DFT results

We ran ωB97M-V//ωB97X-D3(BJ) on gaseous RuH2Cl2 and found that its ground-state spin multiplicity is 3.
We ran ωB97M-V//ωB97X-D3(BJ) on gaseous Mo(NH2)3Cl and found that its ground-state spin multiplicity is 3.